rhombohedral InAlPAs (R3m), -1.5% biaxial strain in the (0001) plane, other dimensions held by PBEsol => effective mass of electrons 0.32 m_e
orthorhombic Nb₄AsP₃ (Pmm2), -2% biaxial strain in the (001) plane by r2SCAN => lattice constant a 3.290 angstrom, b-axis length 3.307 angstrom, unit-cell edge length c 11.76 angstrom, ρ_calc 7.004 g/cc, average nearest-neighbour interatomic distance 2.530 angstrom, shortest Nb–X distance (X in the first shell) 2.521 angstrom
rhombohedral TiGaO₃ (R3c) by LDA => electronic DOS in a window of about ±0.2 eV centered on the Fermi energy 0.555 states/eV per atom, DOS spin polarization near EF 93.01 %, largest on-site spin moment 0.833 μB
germanium selenide, sheet by GLLB-SC => calculated E_gap 1.51 eV